Calculated properties

Compound  Space group  Theory  Remark  Calculated band gap [eV]
RbAlTiO4  P-1  an optimally tuned hybrid with spin-orbit coupling  -  6.18
TiAl<sub>2</sub>La<sub>2</sub>BaO<sub>9</sub>  No. 158  HSE06  -  4.71
Cu<sub>2</sub>GeI<sub>4</sub>  No. 166  r²SCAN+rVV10  -  1.65
Bi3O4I  P4/mmm  HSE06  -  2.25
Tm₂RhGe₂  C2/m  r²SCAN  4f levels left out  0.00
Ga<sub>6</sub>ZnOs<sub>4</sub>Si  No. 3  DD-r²SCANH with spin-orbit coupling  -  0.89
Cs<sub>2</sub>TeO<sub>4</sub>  No. 62  PBE0  -  5.66
LiHgCdInS4  P-1  HSE06+D3  -  2.40